Computed values

crystal, symmetry, case, functional, remark, defect formation energy [eV]
monoclinic AlN3Sc2, C2/m, "neutral N vacancy (V(N)) (next to 6 Sc), pure-element reservoirs, 36-atom supercell", LDA, doubtful, 4.38
ScIn2GaN4, P3m1, "neutral H interstitial, 32-atom cell, from the pure elements", MACE-MPA-0 (machine-learned potential), -, 0.64
orthorhombic GeSiW, Cmcm, "neutral W vacancy (V(W)), pure-element reservoirs, 36-atom supercell", rSCAN, doubtful: it includes the strain energy of another functional's geometry, 2.21
tetragonal silica, I-4, "neutral O vacancy (V(O)) (site 1 of 2), supercell of 36 atoms, under oxygen-rich conditions", PBE, doubtful: it includes the strain energy of another functional's geometry, 5.07
cubic titanium dioxide, Fd-3m, "neutral O vacancy (V(O)), supercell of 24 atoms, under oxygen-rich conditions", MACE-MPA-0 (machine-learned potential), -, 5.81
monoclinic GaLuO3, C2/m, "neutral O vacancy (V(O)) (site 2 of 3), pure-element reservoirs, 30-atom supercell", PBE, doubtful: it includes the strain energy of another functional's geometry, 4.74
rhombohedral MgO4Zn3, R3m, "neutral Zn vacancy (V(Zn)) (site 3 of 3), pure-element reservoirs, 32-atom supercell", optB88-vdW, doubtful: it includes the strain energy of another functional's geometry, 6.04
monoclinic B2C14CsRb, Cm, "neutral B self-interstitial (B(i)), pure-element reservoirs, 36-atom supercell", PW91, doubtful: it includes the strain energy of another functional's geometry, 5.66
NaSn2, C2/m, "neutral Sn vacancy (site 5 of 5), 24-atom cell, Na-rich", r2SCAN+SOC, doubtful: it includes the strain energy of another functional's geometry, 1.06
monoclinic Al3GaMg2O8, C2/m, "neutral Al vacancy (V(Al)) (4-fold site), pure-element reservoirs, 28-atom supercell", MACE-MPA-0 (machine-learned potential), -, 12.01
CuRh2N2Cl2, R3m, "neutral Cu-on-Rh antisite (site 2 of 2), 28-atom cell, from the pure elements", AM05, doubtful: it includes the strain energy of another functional's geometry, 0.73
hexagonal Ga2La, P6/mmm, "neutral N interstitial defect (N(i)), supercell of 24 atoms, under gallium-rich conditions", MACE-MPA-0 (machine-learned potential), -, -0.95
tetragonal CsMn2P2, I4/mmm, "neutral P self-interstitial (P(i)), pure-element reservoirs, 25-atom supercell", MACE-MPA-0 (machine-learned potential), -, 0.77
orthorhombic titanium monosilicide, Cmmm, "neutral Si on the Ti site (Si(Ti)), supercell of 32 atoms, under silicon-rich conditions", PBE, -, 0.24
orthorhombic GaIn2Te3, Immm, "neutral Te vacancy (V(Te)) (site 1 of 2), pure-element reservoirs, 30-atom supercell", LDA, doubtful: it includes the strain energy of another functional's geometry, 1.83
monoclinic Ge5N8Si, Pm, "neutral Ge vacancy (V(Ge)) (site 1 of 5), pure-element reservoirs, 28-atom supercell", PET-OMat-S (machine-learned potential), -, 8.86
monoclinic GeSi7, Pm, "neutral Si vacancy (V(Si)) (site 3 of 7), supercell of 32 atoms, under germanium-rich conditions", LDA, doubtful: it includes the strain energy of another functional's geometry, 3.67
orthorhombic Al8TaTi3, Imm2, "neutral Ti vacancy (V(Ti)) (site 2 of 3), pure-element reservoirs, 24-atom supercell", MACE-MPA-0 (machine-learned potential), -, 2.13
rhombohedral GaInTe2, R-3m, "neutral Ga vacancy (V(Ga)), pure-element reservoirs, 28-atom supercell", r2SCAN, doubtful: it includes the strain energy of another functional's geometry, -0.41
delta-tungsten mononitride, P-6m2, "neutral W vacancy (V(W)), supercell of 36 atoms, under tungsten-rich conditions", PBE, -, -3.07
tetragonal manganese sulfide, I-4m2, "neutral C interstitial defect (C(i)), +2% biaxial (001) strain, 32-atom supercell, Mn-rich conditions", PBE, -, 3.79
tetragonal sodium hydride, I4/mmm, "neutral O interstitial defect (O(i)), +1% biaxial (001) strain, 32-atom supercell, H-rich conditions", PBE, -, -3.40
tetragonal barium zirconate, P4/mmm, "neutral O vacancy (V(O)) (site 2 of 2), referenced to the elemental phases, 30 atoms per supercell, biaxial ε_∥ = +1.5% in (001)", PBE, -, 6.49
cubic AgInLi2, F-43m, "neutral Li on the In site (Li(In)), pure-element reservoirs, 32-atom supercell", r2SCAN, -, 0.87